First-principles data

With optPBE-vdW, we obtain for neutral antisite Rh on the Ti sublattice in Rh9Ti2Zn (P4/mmm, #123) (48-atom cell) a density of electronic states g(E) within roughly 0.4 eV on either side of the Fermi level of 0.951 states/eV per atom.
Calculations on Ag2Ba2Se5Th (C2/m, #12) with PET-OMat-S (machine-learned potential) yield a polycrystalline shear modulus in the Voigt-Reuss-Hill approximation of 15.58 GPa, a Hill-averaged Young's modulus of 40.97 GPa, a Poisson's ratio (Voigt–Reuss–Hill average) of 0.315, a polycrystalline P-wave velocity of 3.041 km s⁻¹, an aggregate shear-wave velocity VS of 1.581 km s⁻¹ and a Debye temperature (elastic) of 169.9 K.
With MS2, we obtain for GaRu2V (P4_2/mmc, #131) (remark: doubtful: it includes the strain energy of another functional's geometry) a formation enthalpy of -0.53 eV atom⁻¹.
With PBEsol, we obtain for Nb4NiPt3Si8 (I-42m, #121) an average volume per atom of 14.7 Å^3/atom.
With HSEsol, we obtain for Ag2AuC6Na3 (C2/m, #12) a compression modulus of 44 GPa.
With HSE06, we obtain for a neutral Ni vacancy (site 1 of 3) in PtNi5Al6 (Pmmm) (24-atom cell) a density of electronic states g(E) within roughly 0.4 eV on either side of the Fermi level of 0.299 states/eV per atom.
Calculations on substitutional Sb on the Ge site in GeIn2Te (I-42d, #122) (1 in 8) with HSE06 yield a computed largest Eg near the Fermi energy of 0.274 eV and a computed occupied-unoccupied gap of 0.000 eV.
Calculations on Ge substituting for Pt in fluorite-type PtAl2 (Fm-3m) (1 in 16) with SG4 yield a density of electronic states g(E) within roughly 0.4 eV on either side of the Fermi level of 0.365 states/eV per atom.
With HISS+SOC, we obtain for the (010) Cd2HgO3 surface (Imm2, #44) (21.7 Å film) a VBM depth below vacuum of 6.82 eV.
With r²SCAN+D3(BJ)-ATM, we obtain for the (110) Al2Au8Y surface (C2/m, #12) (12.1 Å film) a γ_surf of 1.31 J m-2.
With PBEsol, we obtain for neutral antisite Rh on the Pt sublattice in PtRhSi2Y (I-4m2, #119) (25-atom cell, from the pure elements) an E_f of -0.21 eV.
Calculations on substitutional Au on the Ni site (site 2 of 2) in AgCuIn8Ni2 (P422, #89) (1 in 4) with r2SCAN yield a lattice parameter a of 6.670 Å, a c of 5.421 Å, an average bond length at the dopant site (10 nearest neighbors) of 2.848 Å and a change in cell volume per atom of 2.427 %.
With HSE12s, we obtain for Al6Hf3Nb3Pd4 (Amm2, #38) an average volume per atom of 17.4 Å^3/atom.
Calculations on Ag4Ca5Pd (P4/mmm, #123) with TM yield a computed electronic band gap of 0.00 eV.
Calculations on the (100) surface of Sc4CS3 (I4/mmm) (7.6 Å film) with r2SCAN yield a mean distance to the closest neighbouring atom of 2.378 Å, a film thickness measured between the outermost atomic centers of 5.497 Å and a shortest nearest-neighbor distance of 2.193 Å.
Calculations on the (110) ordered Mg0.5Zn0.5S surface (I-42d, #122) (3.9 Å film) with PET-OMAD-S (machine-learned potential) yield a γ_surf of 0.47 J m-2.
Calculations on substitutional Cd on the Sb site in AlSb4SnZr10 (I422, #97) (25% Cd) with r²SCAN+SOC yield a density of electronic states g(E) within roughly 0.4 eV on either side of the Fermi level of 0.778 states/eV per atom.
Calculations on the (110) surface of VIrCoAl (F-43m) (8.3 Å film) with LDA (remark: doubtful: it includes the strain energy of another functional's geometry) yield a γ_surf of 2.30 J m-2.
With MGGAC, we obtain for substitutional Lu on the Sr site in Cu2O3Sr (Cmmm, #65) (1 in 6) a density of electronic states g(E) within roughly 0.4 eV on either side of the Fermi level of 0.315 states/eV per atom.
With r2SCAN, we obtain for the (010) surface of Sr2Ag2Ge (C2/c) (8.9 Å film) a mean distance to the closest neighbouring atom of 2.895 Å, a film thickness measured between the outermost atomic centers of 7.878 Å and a shortest nearest-neighbor distance of 2.619 Å.
With HSE06, we obtain for Ca2In2Mg3 (P-1, #2) an average volume per atom of 27.5 Å^3/atom.
Calculations on Mg2Zn4S5Te (Cm) with MACE-MPA-0 (machine-learned potential) yield an average volume per atom of 22.7 Å^3/atom.
Calculations on substitutional Hf on the Sc site in CuInSc (P6_3/mmc, #194) (1 in 12) with r²SCAN+SOC (remark: doubtful: it includes the strain energy of another functional's geometry) yield a substitution energy E_sub of 0.67 eV.
With HSEsol, we obtain for the (110) surface of MnAuAg (I4mm) (7.1 Å film) a magnetic moment per atom of 1.57 Bohr magnetons per atom.
Calculations on ScZr3S (Pm-3m) with AM05 yield an average volume per atom of 22.5 Å^3/atom.
Calculations on the (111) surface of L12 MnPd3 (Pm-3m) (11.1 Å film) with MVS (remark: doubtful) yield a density of electronic states g(E) within roughly 0.2 eV on either side of the Fermi level of 0.829 states/eV per atom.
Calculations on AlPdPt6 (P4/mmm, #123) with rVV10 yield a density of electronic states g(E) within roughly 0.4 eV on either side of the Fermi level of 0.938 states/eV per atom.
Calculations on GeNi2Pd2Sn (P-1, #2) with MACE-MPA-0 (machine-learned potential) yield an aggregate shear-wave velocity VS of 1.579 km s⁻¹ and a Debye temperature (elastic) of 215.5 K.
Calculations on AgAl3In2Se8 (P-4, #81) with WC yield an alloy formation enthalpy from the P-42m parent compounds AgIn5Se8 and AgAl5Se8 of -0.861 meV atom⁻¹.
Calculations on the (010) Al2As4In3Sb surface (Imm2, #44) (8.5 Å film) with r²SCAN+D3(BJ) yield an electron affinity χ of 3.95 eV.
Calculations on the (100) Ba2Bi2Sn surface (P4/mbm, #127) (12.6 Å film) with LDA (remark: doubtful) yield a density of electronic states g(E) within roughly 0.2 eV on either side of the Fermi level of 0.379 states/eV per atom.
Calculations on a neutral C interstitial in AlCZr3 (Cmcm, #63) (30-atom cell) with TASK yield a density of electronic states g(E) within roughly 0.4 eV on either side of the Fermi level of 0.508 states/eV per atom.